Computed values

- monoclinic lanthanum tantalate (C2/c, #15): DFT (PBE) volumetric mass density 7.534 g cm⁻³, mean distance to the closest neighbouring atom 1.992 angstrom, lattice parameter along the a axis 7.303 angstrom, b-axis lattice constant 11.59 angstrom, length of lattice vector c 5.197 angstrom, ∠(a, c) of the conventional cell 129.7 °